| Formula | Symmetry | System | Method | Result |
|---|---|---|---|---|
| Co4Cu3 intermetallic | P3m1, #156 | +1.5% shear, axes [1-100] and [11-20] | PET-OMat-S (machine-learned potential) | E_strain 0.565 meV per atom; shearing stress (τ) 1.063 GPa |
| Zr2Se3S | - | sheet, -1.5% biaxial strain in its plane | GFN1-xTB (tight binding) | orientationally averaged effective hole mass (harmonic average) 0.398 m0; E_strain 3.919 meV per atom; mean in-plane stress (σ_xx + σ_yy)/2 (negative in compression) -1.004 N/m |